CeCr(PO4)2 (P-3) by HSE06 → calculated band gap 4.72 eV
LuMoO4Cl (P-1) by HSE06 → calculated band gap 4.11 eV